{"formula": "fcc-Rh bicrystal with interstitial O at the asymmetric Σ27 (1 4̄ 1)/(1̄1 4̄ 5) interface, 35.4° misorientation", "case": "site 46 of 146, sorted from most to least stable with an ML potential, 1.09 solute atoms nm⁻²", "xc": "RPBE", "remark": "not checked against measurements", "segregation energy from its most stable site in bulk Rh (negative if bound) [eV]": -1.13}